O interstitial in amorphous In-Ga-O (In:Ga = 1:5), at a site where it rests at charge 0 as a peroxide ion, with O bonded to Ga at 1.94 Å, Ga at 1.95 Å, and O bonded to Ga at 1.94 Å / DFT-r2SCAN (remark: a learned potential made the glass; not checked against measurements, and a related check on crystals missed; a single hole may be bound too weakly; one site in one model; includes a lasting rearrangement of the glass) / effective electron correlation energy (U) -0.79 eV
Br/Cu(111) with 6.1 Br atoms nm⁻² adsorbed on the originally clean surface, removal of one surface atom as CuBr2(g), 0.66 nm^2 surface supercell / r2SCAN+rVV10 (remark: not checked against measurements; an upper bound) / ΔE$_{rem}$ (minimum over sites found, any ligands supplied by the surface) 5.42 eV
one tin atom on a free-standing graphene sheet with a four-atom vacancy (a carbon atom and its three bonded neighbours removed), adsorbed state, 68-atom supercell of the sheet / r2SCAN+rVV10 / work function of the atom-bearing side 4.63 eV
Nb_Mo in free-standing monolayer 2H-MoS$_{2}$ under 4% biaxial tensile strain / r2SCAN+rVV10 (remark: not checked against measurements) / charge-neutral formation energy with respect to bcc niobium and bcc molybdenum -1.05 eV
thermal NiSi$_{2}$ ALD on Si-terminated NiSi$_{2}$(111) with the amidinate precursor Ni(Me-amd)2 followed in turn by the co-reactants SiHCl$_{3}$ and H$_{2}$, doses: 10 Pa for 2 s then 100 Pa for 10 s then 100 Pa for 10 s, with 5 s purges, Me-amd: N,N'-dimethylacetamidinate / a mean-field microkinetic model on optB88-vdW//rev-vdW-DF2 (worse than guessing on published processes) (remark: this model missed its lab check; growth from the precursor alone may be false; the precursor already loosens a ligand as it lands; the model has no sink for the precursor's carbon, so any that stays limits growth; saturation is unsure, as dense layers rebuild the surface; no growth of NiSi2, with solid C favoured; that may be false, as this functional puts deposition too far uphill; not yet steady) / net per-cycle Ni growth at 100 °C 0.0081 atoms/nm² / net per-cycle Si growth at 100 °C 0.00 atoms/nm² / net per-cycle Ni growth at 200 °C 0.0070 atoms/nm² / net per-cycle Si growth at 200 °C 0.00 atoms/nm²
an isolated pair of neutral V and Xe atoms, lowest electronic state found, relative to the separate atoms / scalar-relativistic MP2 (remark: not checked against measurements) / interatomic potential at 2.6 Å 0.264 eV / interatomic potential at 2.8 Å 0.075 eV / interatomic potential at 3 Å 0.005 eV
an O vacancy near the interface of orthorhombic Hf0.5Zr0.5O2(100) on amorphous SiO2, 4.4 Å into the amorphous SiO2 from interface 1, at a site bonded to 2 Si / DFT-HSE06 (remark: one site in one model; a metastable level; not converged with the cell's size; this method missed its lab check; includes rebonding) / vertical level above valence band of orthorhombic Hf0.5Zr0.5O2 (charge +1 to +2) 1.70 eV / E$_{relax}$ after vertical transition (+1 → +2) 2.50 eV / 1D configuration coordinate offset ΔQ, charge states +2/+1 10.1 amu^½ Å
the reaction MoCl4* + H* → MoCl3* + HCl* on Si-terminated hexagonal MoSi2(10-11) / harmonic transition-state theory on r2SCAN+rVV10//rev-vdW-DF2 (remark: the same calculation in rev-vdW-DF2 missed its lab check on barriers; the surface itself rearranges; the saddle is only one stage's, and another may be higher; DFT didn't follow the whole path) / base-10 logarithm of the per-site forward rate constant in s⁻¹ at 200 °C and unit coverages 0.3 / base-10 logarithm of the per-site forward rate constant in s⁻¹ at 300 °C and unit coverages 2.5 / base-10 logarithm of the per-site forward rate constant in s⁻¹ at 400 °C and unit coverages 4.0 / common logarithm of the rate constant of the back reaction in s⁻¹ per site, at 300 °C and unit coverages 7.2